DFT results

crystal & symmetry & system & theory & remark & result \\
\hline
Fr2PdH6 & Fm-3m, no. 225 & under an applied pressure of 2 GPa & r2SCAN+SOC & - & mean atomic volume 19 Å^3/atom \\
W3VCN & Imm2 & +3% biaxial strain in the (010) plane & HSE12s & - & electronic density of states near the Fermi level (within about 0.2 eV) 0.257 states/eV per atom; elastic strain energy 48.48 meV atom⁻¹; mean in-plane stress σ∥ (positive = tensile) 20.96 GPa \\
ordered Cs0.25Rb0.5K0.25H & P4/mmm, no. 123 & (001) in-plane biaxial strain of -4.5%, no out-of-plane cell relaxation & r²SCAN & - & elastic strain energy 12.76 meV atom⁻¹; mean in-plane stress σ∥ (positive = tensile) -1.850 GPa \\
Ni2Ga2Sn & P-3m1, no. 164 & -3% isotropic strain within the (0001) plane & HSE03 & - & mean atomic volume 15 Å^3/atom \\
CaSnAs2O8 & C2/m, no. 12 & - & MACE-MPA-0 (machine-learned potential) & - & modulus of rigidity (Hill average) 39.55 GPa; Hill-averaged Young's modulus 97.06 GPa; Poisson's ratio (Hill) 0.227; longitudinal wave velocity of the polycrystalline aggregate 5.178 km/s; S-wave velocity of the polycrystalline material 3.076 km/s; θD from the mean sound velocity 416.3 K \\
lanthanum diarsenide & P21/m, no. 11 & - & PBEsol & - & minimum optical phonon frequency ω_min at the Γ point (imaginary modes negative) -62.03 cm⁻¹ \\
PbNbP2O8 & C2/m, no. 12 & - & TM & - & formation energy per atom -2.2 eV atom⁻¹ \\
BeZn4S4Te & R3m & - & PET-MAD-S 1.6 (machine-learned potential) & - & mean atomic volume 20 Å^3/atom \\
potassium aluminate & I-42d, no. 122 & - & AFQMC & - & cohesive energy 5.343 eV atom⁻¹ \\
ordered In0.4Al0.6As0.6Sb0.4 & Imm2, no. 44 & - & PBEsol & - & electron band mass 0.05 mₑ \\
LuZrGe & P4/nmm, no. 129 & - & r2SCAN+D3(BJ)-ATM & - & electronic density of states near the Fermi level (within about 0.2 eV) 0.532 states/eV per atom \\
CsRbHCl & R3m, no. 160 & - & LDA & - & K0 15 GPa \\
IrPSe & P213, no. 198 & - & PET-OMat-S (machine-learned potential) & - & formation energy per atom -0.6 eV atom⁻¹ \\
ordered Cd0.25Zn0.75Se0.5Te0.5 & Pm, no. 6 & (010) in-plane biaxial strain of -3.6%, no out-of-plane cell relaxation & r²SCAN & doubtful: two programs disagree under PBEsol & elastic strain energy 29.59 meV atom⁻¹ \\
La5LuIn2N2 & I4/mmm & - & LDA & - & electronic density of states near the Fermi level (within about 0.2 eV) 0.540 states/eV per atom \\
Ca2LaTaO6 & C2/m, no. 12 & - & MACE-MPA-0 (machine-learned potential) & - & formation energy per atom -3.3 eV atom⁻¹ \\